Simulation summary

| Crystal | Symmetry | System | Functional | Offset ΔQ of the potential energy curve minima for charge states +1 and 0 [amu^½ Å] | Largest atom displacement on changing charge state, +1/0 [angstrom] |
|---|---|---|---|---|---|
| monoclinic HfO2 | P21/c | interstitial Ru, spin state with total moment 1 μB for defect charge +1 and 0 μB for defect charge 0 | HISS | 2.47 | 0.14 |